Computed values

[r²SCAN] AlBN2(11-20) surface in No. 156, slab thickness = 7.1 Å: electron affinity χ = 2.18 eV
[PBE] Si2AsP, neutral phosphorus-on-arsenic antisite (site 2 of 3) in a sheet, calculated in a cell of 36 atoms (remark: doubtful): electron affinity χ = 3.93 eV
[PBEsol] HfLi2F6(10-10) surface in No. 162, slab thickness = 4.3 Å: electron affinity χ = 1.23 eV
[PBEsol] SnSiO4(010) surface in No. 14, slab thickness = 4.6 Å: electron affinity χ = 5.90 eV
[LDA] cubic PbF2(111) surface, slab thickness = 6.9 Å: electron affinity χ = 2.61 eV
[LDA] 2H-WSSe in No. 186, 2D sheet, 1 ML (remark: doubtful): electron affinity χ = 3.51 eV
[HSE06@PBE] Hf3SSe5 in No. 146, 2D sheet, 1 ML: electron affinity χ = 4.58 eV
[r²SCAN] GaInSe2 in No. 156, 2D sheet, layer count 3 (remark: doubtful): electron affinity χ = 4.33 eV